IrLaSr (Cmcm, No. 63) by HSE06 → D(E) averaged from about 0.2 eV below to about 0.2 eV above EF 0.627 states/eV per atom
SnGa2Sr3Si (Imm2, No. 44), +1.5% shear strain between [001] and [100] by GGA-PBEsol → D(E) averaged from about 0.2 eV below to about 0.2 eV above EF 0.309 states/eV per atom, strain energy per atom 0.550 meV atom⁻¹, tangential stress 0.421 GPa
Al4CuAg3 (P4/mmm, No. 123) by optB86b-vdW → D(E) averaged from about 0.2 eV below to about 0.2 eV above EF 0.369 states/eV per atom
NiAs-type AlP (P63/mmc, No. 194) by LAK → D(E) averaged from about 0.2 eV below to about 0.2 eV above EF 0.093 states/eV per atom
Al3RhIr2 (Cmmm, No. 65) by GGA-PBEsol (remark: doubtful: the average over energy may be far from the value at the Fermi level itself, and can even change the other way) → D(E) averaged from about 0.2 eV below to about 0.2 eV above EF 0.330 states/eV per atom
AgPdY2 (P4/mmm, No. 123) by GGA-PBEsol → D(E) averaged from about 0.2 eV below to about 0.2 eV above EF 0.767 states/eV per atom, mean Fermi speed 5.209 10⁵ m/s, G_VRH 28.81 GPa, Young's modulus E in the Hill approximation 77.75 GPa, C11 118.8 GPa, C12 71.41 GPa
Al5Cu (P-3m1, No. 164), on the lattice of AgAl5 by HSE06 → D(E) averaged from about 0.2 eV below to about 0.2 eV above EF 0.363 states/eV per atom
Ag (Fm-3m, No. 225), -1.5% biaxial strain in the (111) plane by GGA-PBEsol → D(E) averaged from about 0.2 eV below to about 0.2 eV above EF 0.259 states/eV per atom, mean Fermi speed 14.28 10⁵ m/s, directionally averaged bare plasma frequency 9.253 eV, ωp (basal plane) 9.283 eV, unscreened plasma frequency along c 9.194 eV, bulk resistivity × MFP, directional mean 8.298 10⁻¹⁶ Ω m² [lab value: unstrained Ag (Fm-3m): plasma energy 9.17 eV (Drude fit to measured dielectric function), plasma energy 9.2 eV (optical constants), plasma energy 8.81 eV]
Nb4C2SnS (P-6m2, No. 187) by GGA-PBEsol → D(E) averaged from about 0.2 eV below to about 0.2 eV above EF 0.448 states/eV per atom, G_VRH 98.21 GPa, Young's modulus E in the Hill approximation 251.6 GPa, C11 307.1 GPa, C12 108.2 GPa, C13 147.0 GPa
NiZrSi (I4/mmm, No. 139) by TM → D(E) averaged from about 0.2 eV below to about 0.2 eV above EF 0.690 states/eV per atom
Ti3C (Immm, No. 71) by HSE06 → D(E) averaged from about 0.2 eV below to about 0.2 eV above EF 0.608 states/eV per atom, mean Fermi speed 3.533 10⁵ m/s
PtCoB2 (Amm2, No. 38), on the lattice of CoNiB2 by WC → D(E) averaged from about 0.2 eV below to about 0.2 eV above EF 0.345 states/eV per atom, mean Fermi speed 4.968 10⁵ m/s
Rh2TaMg (Fm-3m, No. 225) by GGA-PBEsol → D(E) averaged from about 0.2 eV below to about 0.2 eV above EF 0.751 states/eV per atom, mean Fermi speed 3.113 10⁵ m/s, directionally averaged bare plasma frequency 3.912 eV, bulk resistivity × MFP, directional mean 11.86 10⁻¹⁶ Ω m²
IrRuYSi2 (I-4m2, No. 119) by AM05 → D(E) averaged from about 0.2 eV below to about 0.2 eV above EF 0.318 states/eV per atom
Ta4C2PS (P-6m2, No. 187), on the lattice of V4C2PS by HSE06 → D(E) averaged from about 0.2 eV below to about 0.2 eV above EF 0.282 states/eV per atom
NbPt2 (Immm), +1% uniaxial strain along [010] by HISS → D(E) averaged from about 0.2 eV below to about 0.2 eV above EF 0.382 states/eV per atom, mean Fermi speed 8.517 10⁵ m/s, strain energy per atom 1.031 meV atom⁻¹, uniaxial tensile stress (negative in compression) 2.387 GPa
V3Se2 (I4/mmm) by LDA → D(E) averaged from about 0.2 eV below to about 0.2 eV above EF 0.688 states/eV per atom
PtNb (P4/nmm, No. 129), on the lattice of WPt by LDA → D(E) averaged from about 0.2 eV below to about 0.2 eV above EF 0.581 states/eV per atom, mean Fermi speed 5.272 10⁵ m/s
V3ZrCN3 (Amm2, No. 38) by rSCAN → D(E) averaged from about 0.2 eV below to about 0.2 eV above EF 0.416 states/eV per atom
TiZrSe4 (P2/m, No. 10), +3% biaxial strain in the (100) plane by rVV10 (remark: doubtful: the average over energy may be far from the value at the Fermi level itself, and can even change the other way) → D(E) averaged from about 0.2 eV below to about 0.2 eV above EF 0.260 states/eV per atom
WPd3Cu2 (P4/mmm) by r²SCAN → D(E) averaged from about 0.2 eV below to about 0.2 eV above EF 0.563 states/eV per atom, directionally averaged bare plasma frequency 5.449 eV, ωp (basal plane) 5.650 eV, unscreened plasma frequency along c 5.024 eV, bulk resistivity × MFP, directional mean 9.477 10⁻¹⁶ Ω m², ab-plane ρ × λ 8.946 10⁻¹⁶ Ω m²
NiRhW2 (Pmm2, No. 25) by optB88-vdW → D(E) averaged from about 0.2 eV below to about 0.2 eV above EF 0.697 states/eV per atom, mean Fermi speed 4.265 10⁵ m/s
ScMg6Y (P4/mmm) by HSE06 → D(E) averaged from about 0.2 eV below to about 0.2 eV above EF 0.662 states/eV per atom, C11 84.91 GPa, C12 0.44 GPa, C13 42.83 GPa, C33 39.29 GPa, C44 44.06 GPa
Hf2MoCu (P4/mmm) by r2SCAN+SOC → D(E) averaged from about 0.2 eV below to about 0.2 eV above EF 0.846 states/eV per atom, mean Fermi speed 3.968 10⁵ m/s
hcp Rh (P63/mmc) by HSE06 → D(E) averaged from about 0.2 eV below to about 0.2 eV above EF 1.155 states/eV per atom, mean Fermi speed 6.174 10⁵ m/s
MgAg2Sn (P4/mmm) by r²SCAN → D(E) averaged from about 0.2 eV below to about 0.2 eV above EF 0.287 states/eV per atom, G_VRH 24.10 GPa, Young's modulus E in the Hill approximation 65.42 GPa, C11 112.5 GPa, C12 57.24 GPa, C13 60.43 GPa
ε-InAu3 by r2SCAN+D3(BJ)-ATM → D(E) averaged from about 0.2 eV below to about 0.2 eV above EF 0.289 states/eV per atom
FeB-type LaSi (Pnma, No. 62) by OFR2 (remark: doubtful: the cell isn't fully relaxed) → D(E) averaged from about 0.2 eV below to about 0.2 eV above EF 0.871 states/eV per atom
RuHf2N3 (Immm, No. 71), on the lattice of Hf2NbN3 by HLE17 → D(E) averaged from about 0.2 eV below to about 0.2 eV above EF 0.252 states/eV per atom
PbNiRhCd (F-43m, No. 216) by LDA → D(E) averaged from about 0.2 eV below to about 0.2 eV above EF 0.750 states/eV per atom, mean Fermi speed 4.673 10⁵ m/s
SnMnCu2SSe3 (Cm, No. 8) by PBEsol+SOC → D(E) averaged from about 0.2 eV below to about 0.2 eV above EF 0.114 states/eV per atom, maximum site-projected spin moment 4.140 μ_B, highest atom-resolved orbital moment mL in absolute value 0.011 μ_B
Sn2Ir2Sm (I4/mmm, No. 139) by LDA (VWN) → D(E) averaged from about 0.2 eV below to about 0.2 eV above EF 3.138 states/eV per atom, DOS spin polarization near EF 88.26 %, maximum site-projected spin moment 5.634 μ_B